Simulation summary

compound, symmetry, functional, V/N [Å³/atom]
Sc3TiO, Pm-3m, r²SCAN+rVV10, 18
tetragonal YZr₂Ru₃, P4/mmm, r2SCAN meta-GGA, 18
tetragonal VNi₁₂Ge₃, P4/mmm, r²SCAN+rVV10, 11
trigonal CaPdTeO₆, P3̄1c, r2SCAN meta-GGA, 13
V2RuPt, Cmmm, r2SCAN meta-GGA, 14
La3Pt2, R-3, r²SCAN+rVV10, 28
Sc2NiAl8, P4/mmm, r2SCAN meta-GGA, 16
tetragonal Ba₄OF₆, P4₂/nmc, r2SCAN meta-GGA, 22
monoclinic Zn₈Ge₈Sb₁₅N, C2, HSEsol, 26
tetragonal Cu₄Ge, I4/m, r2SCAN meta-GGA, 12
orthorhombic Ru₅Si₃, Pbam, DFT (PBEsol), 13
ThAg2Cd, Fm-3m, r2SCAN meta-GGA, 23